Computed values

formula & space group & theory & result \\
\hline
C$_9$H$_{16}$N$_2$O$_4$S & P2$_1$ & r²SCAN+rVV10 & ⟨q$_{Bader}$⟩(C) 0.36 e; ⟨q$_{Bader}$⟩(H) 0.15 e; ⟨q$_{Bader}$⟩(O) -1.30 e; ⟨q$_{Bader}$⟩(N) -1.35 e; ⟨q$_{Bader}$⟩(S) 2.26 e \\
Ti6PtSe2 & P-62m & DFT-r2SCAN & V/N 16.3 Å³ per atom \\
LaEuTe2 & R-3m & r²SCAN+rVV10 & resistivity × MFP, worst axis 27.8 ×10⁻¹⁶ Ω m² \\
Zr$_5$Pd & P4/mmm & DFT-r2SCAN & mean atoms-in-molecules (AIM) basin volume for Zr 21.2 Å^3; mean atoms-in-molecules (AIM) basin volume for Pd 23.1 Å^3 \\